{"formula": "LaAgO2", "sg": "P2/c", "xc": "DFT-HSE06", "mean distance from Ag to its 2 nearest neighbours [Å]": 2.102}